Computed values

OH overlayer on RhAl(110) with both Al and Rh exposed (cell cross-section 1.01 nm^2) was studied in rev-vdW-DF2 (remark: lies above a mixture of thinner and denser layers in rev-vdW-DF2), where its work function (5.9 per nm²) equals 3.53 eV, its mean Bader charge per adsorbate (5.9 per nm²) equals -0.84 e, its work function (7.9 per nm²) equals 4.48 eV and its mean Bader charge per adsorbate (7.9 per nm²) equals -0.74 e.

Within rev-vdW-DF2, an adlayer of Me-amd on Si-terminated CoSi2(111) (1.49 nm² cell, Me-amd: N,N'-dimethylacetamidinate) is found to have a work function (2.7 per nm²) of 2.35 eV, a mean Bader charge per adsorbate (2.7 per nm²) of -0.78 e, a work function (3.4 per nm²) of 2.04 eV and a mean Bader charge per adsorbate (3.4 per nm²) of -0.83 e.

AlCl adlayer on the Ni(111) surface (cell cross-section 0.85 nm^2) was studied in rev-vdW-DF2, where its work function (9.4 per nm²) equals 4.59 eV, its mean Bader charge per adsorbate (9.4 per nm²) equals 0.98 e, its work function (10.6 per nm²) equals 4.54 eV and its mean Bader charge per adsorbate (10.6 per nm²) equals 0.96 e.

Within rev-vdW-DF2, a layer of Br(ads) on Si-terminated C49-TiSi2(021) (axis convention a < c < b) (cell cross-section 1.36 nm^2) (remark: the surface itself rearranges; may be far too high, as forms that rebuild the surface were set aside) is found to have a work function (10.3 per nm²) of 5.13 eV and a mean Bader charge per adsorbate (10.3 per nm²) of -0.57 e.

an adlayer of EtCp on Mo(110) (1.75 nm² cell) was studied in rev-vdW-DF2, where its work function (2.3 per nm²) equals 3.34 eV, its mean Bader charge per adsorbate (2.3 per nm²) equals -1.15 e, its work function (2.9 per nm²) equals 3.39 eV, its mean Bader charge per adsorbate (2.9 per nm²) equals -1.11 e, its work function (3.4 per nm²) equals 3.38 eV and its mean Bader charge per adsorbate (3.4 per nm²) equals -1.10 e.

Within RPBE//r²SCAN+rVV10, initially unpassivated platinum (111) surface with iodine adsorbed to an areal density of 1.2 atoms/nm² (0.80 nm^2 surface supercell) (remark: r2SCAN+rVV10 missed its lab check on level shifts; r2SCAN+rVV10's magnetism here may be an artefact) is found to have a work function of 4.87 eV and a change in work function from the unmodified surface of -0.63 eV.

initially unpassivated iridium (111) surface with sulfur adsorbed to an areal density of 3.9 atoms/nm² (0.76 nm^2 surface supercell) was studied in rev-vdW-DF2//r²SCAN+rVV10 (remark: r2SCAN+rVV10 missed its lab check on level shifts), where its work function equals 5.26 eV and its change in work function from the unmodified surface equals -0.50 eV.

pseudomorphic Rh on bare TaC(100) (3 monolayers) was studied in r²SCAN+rVV10, where its work function equals 4.34 eV, its shortest distance from the first layer to substrate C equals 1.97 Å, its Bader charge per atom of the first layer equals -0.16 e, its magnitude of the top layer's Hirshfeld spin moment per atom equals 0.00 μB and its top layer's d-band centre relative to the Fermi level equals -1.84 eV.

Within r²SCAN+rVV10, pseudomorphic cobalt on iron (110) (1-monolayer film) is found to have a work function of 4.72 eV, a shortest distance from the first layer to substrate Fe of 2.38 Å, a Bader charge per atom of the first layer of -0.10 e, a magnitude of the top layer's Hirshfeld spin moment per atom of 1.95 μB and a top layer's d-band centre relative to the Fermi level of -1.81 eV.

initially unpassivated copper (100) surface with oxygen adsorbed to an areal density of 23.7 atoms/nm² (1.01 nm^2 surface supercell) was studied in RPBE//r²SCAN+rVV10 (remark: a rebuilt layer, which a real surface needn't reach; its electronic state is in doubt; r2SCAN+rVV10 missed its lab check on level shifts; r2SCAN+rVV10's magnetism here may be an artefact), where its work function equals 5.38 eV and its change in work function from the unmodified surface equals 1.04 eV.

pseudomorphic Ir/ZrN(100) with a clean substrate surface (1-monolayer film) was studied in r²SCAN+rVV10, where its work function equals 4.48 eV, its shortest distance from the first layer to substrate N equals 2.01 Å, its Bader charge per atom of the first layer equals -0.50 e, its magnitude of the top layer's Hirshfeld spin moment per atom equals 0.43 μB and its top layer's d-band centre relative to the Fermi level equals -1.71 eV.

CH3C-covered Ru/Si-terminated RuSi(110) in the CsCl structure (cell cross-section 0.97 nm^2) was studied in rev-vdW-DF2, where its work function (1.0 per nm²) equals 4.85 eV, its mean Bader charge per adsorbate (1.0 per nm²) equals -0.95 e, its work function (2.1 per nm²) equals 4.59 eV, its mean Bader charge per adsorbate (2.1 per nm²) equals -0.96 e, its work function (3.1 per nm²) equals 4.40 eV and its mean Bader charge per adsorbate (3.1 per nm²) equals -0.99 e.

pseudomorphic titanium on iron (100) (θ = 3 ML) was studied in r²SCAN+rVV10, where its work function equals 4.09 eV, its shortest distance from the first layer to substrate Fe equals 2.59 Å, its magnitude of the top layer's Hirshfeld spin moment per atom equals 0.79 μB and its top layer's d-band centre relative to the Fermi level equals 1.16 eV.

A free-standing [010] nanowire (d = 0.43 nm) of NiSi (nickel monosilicide) in Pnma, no. 62 (4 atoms per unit cell, composition Ni2Si2) was studied in RPBE on rescaled r²SCAN geometries (remark: this method missed its lab check on elements' work functions; counted from a Fermi level inside its gap), where its work function equals 4.58 eV.

N/HfN(100) adlayer system with atomic N on the mixed Hf/N termination (cell cross-section 1.03 nm^2) was studied in rev-vdW-DF2 (remark: the program warned about an electronic state), where its work function (1.0 per nm²) equals 3.44 eV and its mean Bader charge per adsorbate (1.0 per nm²) equals -1.38 e.

Within rev-vdW-DF2, (CH3)3CN adlayer on Si-terminated TaSi2(10-12) (cell cross-section 2.04 nm^2) is found to have a work function (2.0 per nm²) of 3.96 eV, a mean Bader charge per adsorbate (2.0 per nm²) of -1.26 e, a work function (2.5 per nm²) of 3.72 eV, a mean Bader charge per adsorbate (2.5 per nm²) of -1.36 e, a work function (2.9 per nm²) of 3.53 eV and a mean Bader charge per adsorbate (2.9 per nm²) of -1.39 e.